[r2SCAN ΔSCF on r2SCAN+rVV10 geometries] α-cristobalite SiO2(101) slab with single (Q3) silanols at a coverage of 4.9 nm⁻², O atom (in C9H17N2O3Ti; bonded to 2 O) of the adsorbed product of the step O-Ti(C5H5)(NMe2)2* + O3 → O-Ti(NMe2)2(C5H5O3)* (earlier: TiCp(NMe2)3 binds at O-H and loses NMe2 as HNMe2), adsorbate coverage of 0.61 per nm² (remark: not checked against measurements; the product may have lower forms; less sure, as electrons probably drifted into a level that the hole pulls down): ΔE_B(O 1s) vs. gaseous O3 (O bonded to 2 O) = -7.00 eV, final-state part of the O 1s core-level shift relative to O bonded to 2 O in gas-phase O3 = -2.48 eV
[HISS] HfZrO4 in Pc, F on O's site next to interstitial H, on the O site with 1 Hf + 2 Zr neighbours at a mean 2.11 Å, net spin 0 μB at charge 0 and 1 μB at charge -1 (remark: one charge is never the lowest (negative U); such values missed their lab check): Franck–Condon energy E_FC in final charge state 0, from the ground-state geometry of initial charge state -1 = 0.98 eV, Huang–Rhys S of the final charge state 0 after a vertical transition at the geometry of charge state -1 = 28, effective phonon energy ħΩ in charge state 0, along the 0/-1 configuration coordinate = 29 meV, effective phonon energy ħΩ in charge state -1, along the 0/-1 configuration coordinate = 28 meV
[ωB97M-V//ωB97X-D3(BJ)] entrance-channel complex of the gas-phase Sc(OH)Cl2 + H2O → Sc(OH)2Cl + HCl protolysis, total electron spin 0 (remark: not checked against measurements): enthalpy relative to the separated reactants at 298 K = -111.3 kJ/mol
[RPBE ΔSCF on r2SCAN+rVV10 geometries] bare Ta(110) surface, Cl atom (in BCl; bonded to B) of reacted BCl3 (split into BCl (on Ta) and 2 × Cl (on Ta)), adsorbate coverage of 0.81 per nm² (remark: its lab check passed, but had no case like this; other products may be lower): Cl 2p3/2 core-level binding energy (CLBE, Fermi-level reference, aligned to one measured peak) = 198.56 eV
[DFT-r2SCAN] P42/nmc-phase Hf0.5Zr0.5O2 whose cation sites are 3.12% Ba and whose O sites are 1.56% vacant, the vacancies compensating the dopant, in-plane lattice fixed to the polar phase's (111) plane at -2% biaxial strain, most stable orientation of this phase, one Zr16Hf15BaO63 special quasirandom structure (remark: the same calculation in r2SCAN+rVV10 missed its lab check; the tetragonal cell is distorted, and is tetragonal only on average): film energy relative to the polar orthorhombic phase (Pca2_1) film = 12.7 meV per formula unit
[LAK with a full core hole on r2SCAN geometries] amorphous In-Ga-Zn-O (In:Ga:Zn = 3:2:1), O atom (neighbours Ga at 1.92 Å (which has 4 O), Ga at 1.96 Å (4 O), Ga at 1.97 Å (4 O), In at 2.45 Å (6 O); 2.22 Å from the defect) at an O vacancy (charge +2; the missing O was bonded to 1 In and 2 Ga; nearest metals Ga at 1.9 Å, Ga at 2.1 Å, In at 2.1 Å, In at 3.3 Å and Ga at 3.5 Å), 1 eV line broadening, absolute energy scale set by the measured peak of ZnO (remark: not checked against measurements; a learned potential made the glass; includes a lasting rearrangement of the glass): O K-edge XAS peak cross-section (1st of 4 peaks) = 1.63 Mb, σ_abs at O K-edge peak 2 of 4 = 0.79 Mb, oxygen K-edge X-ray absorption cross section at peak 3 of 4 = 0.45 Mb, maximum cross-section of the 4th of 4 peaks in the O K-edge absorption spectrum = 0.42 Mb
[r2SCAN on HSE06 geometries] rutile GeO2, Ga_Ge-Al_Ge, charge -1, spin 1/2, about Cs symmetry, nucleus: O with 2 Ge at 1.86 to 1.88 Å and 1 Al at 1.88 Å, 2.6 Å from the atom with the most spin, mean of 2 alike (remark: in a test radical the isotropic part was over 25% off the all-electron value): ¹⁷O A_iso = -6.17 MHz, ¹⁷O anisotropic HFCC A_aniso (A∥ = A_iso + 2A_aniso) = -8.19 MHz
[DFT-r2SCAN] amorphous InGaO_x (In/Ga = 3/1), O atom (bonded to 4 In; 2.42 Å from the defect) at an O vacancy (charge +2; the missing O was bonded to 4 In; nearest metals In at 2.2 Å, In at 2.4 Å, In at 2.7 Å, In at 2.7 Å and In at 3.3 Å) (remark: such values missed their lab check; a learned potential made the glass; includes a lasting rearrangement of the glass): C_Q(¹⁷O) = -1.83 MHz, EFG asymmetry parameter η = 0.86
[PBE0-D3(BJ) on r2SCAN+rVV10 geometries] amorphous phase of GeSe, reaction Ge-Ge + HF → Ge-F + H-Ge of one molecule with one Ge-Ge bond, minimum over the sampled bonds of this type (remark: the same calculation in r2SCAN+rVV10 missed its lab check on reaction energies; a learned potential made the glass): ΔE_r with respect to the isolated gas molecule and the empty glass host (exothermic if < 0) = -0.06 eV
[BEEF-vdW on rev-vdW-DF2 geometries] bare β-Ga2O3(010), ordered monolayer of the carboxylic acid C7H6O2 (R-COOH → RCOO* + H*, R = phenyl, H* on a surface anion) (remark: not checked against measurements; the uncoated surface has a lower, rebuilt form; a small difference, which magnifies errors): ΔE_rxn per additional molecule for a coverage change from 1.46 to 2.91 nm⁻² (exothermic if negative) = -2.1 eV, ΔE_rxn per additional molecule for a coverage change from 2.91 to 4.37 nm⁻² (exothermic if negative) = -1.8 eV
[DFT-r2SCAN] interstitial Sn in a-SiCN:H with 21 at.% H, in the +2 charge state, mean over the most stable site of each cell (remark: the glass is a bond-switching model; the guest binds to a flaw of the glass in some cells): q_Bader(Sn) = 1.25 e, N↑ − N↓ = 0.0 μB
[ωB97M-V/SMD//B3LYP-D4] first intermediate in the aqueous cleavage of the B-O bond of BF2-OSi(OH)3 (a cluster model of borosilicate glass) by water (helped by NH3), 3 further explicit waters, etchant at 1 mol/L, associative path; at this point: adduct: Wiberg index of the scissile B–O bond to the leaving group = 0.80, q_IAO(central B) = 1.00 e, IAO-derived partial atomic charge on the O being displaced = -0.92 e
[RPBE] fluorine diffusing along a symmetric Σ3 (112)[1-10] tilt boundary in FCC aluminum (remark: the same calculation in r2SCAN missed its lab check): segregation energy relative to the most stable site in bulk Al (negative = favourable) = -0.47 eV
[DFT-HSE06] α-Al2O3 in R-3c, Ge_Al-Ca_Al, charge +1, spin 1/2, about C1 symmetry, nucleus: Ge with 6 O at 1.88 to 1.92 Å, part of the defect, 5.3 Å from the atom with the most spin (remark: the isotropic part lacks core polarization): ⁷³Ge hyperfine principal value A_1 (ordered by increasing magnitude) = 0.06 MHz, ⁷³Ge principal hyperfine coupling constant of intermediate magnitude = 0.14 MHz, ⁷³Ge principal hyperfine coupling constant (largest in magnitude) = 0.14 MHz
[rev-vdW-DF2] 6-layer stack of BN in Ab Bc Ab Ca Bc Ca stacking, registry given bottom first, anions in caps (remark: not checked against measurements): a (fixed at the monolayer value) = 2.509 Å, electrostatic potential jump from the vacuum below to the vacuum above = -149.9 mV, vertical electric polarisation P_2D (upwards taken as positive) = -1.327 pC/m
[TASK] O vacancy near the interface of HfO2 on SiO2 on Si(001), 2.3 Å inside a-SiO2, from interface 3, the second interface of SiO2 with HfO2, at a 2-fold Si-coordinated site (remark: one site in one model; one charge is only metastable; not converged with the cell's size; the same calculation in HSE06 missed its lab check): energy of the +1/0 charge transition level above the valence-band maximum of silicon = -1.51 eV